Simulation summary

[Boltzmann equation in the hybrid HSE06, with Y's mass set to 276] pyrochlore Ge2O7Y2 in Fd-3m, temperature: 300, grain: 20, mass of: Y, mass: 276.0: direction-averaged κL (20 nm grains, 300 K, HSE06 phonon BTE, one element's mass modified) = 2.57 W/m·K
[r²SCAN+rVV10] simple cubic As: theoretical energy band gap = 0.00 eV [experiment: As (grey amorphous): band gap = 1.2 eV (300 K)]